Simulation summary

zinc-blende GaAs (No. 216), As–Be defect pair (AsGa–BeGa), charge 0, spin 1/2, about Cs symmetry, nucleus: As with 3 Ga at 2.48 to 2.49 Å and 1 As at 2.52 Å, 4.13 Å from the atom with the most spin, mean of 2 alike by HSE06 (remark: the isotropic part lacks core polarization; in a test radical the isotropic part was over 25% off the all-electron value) -> ⁷⁵As isotropic hfcc 111 MHz, axial component T of the As-75 hyperfine tensor (A∥ = a_iso + 2T) 45.3 MHz